Computed values

RbLiTe [P4/nmm], V_{Te}^0 defect, simulation box of 48 atoms / HSE06 hybrid DFT / calculated widest gap near the Fermi level 2.030 eV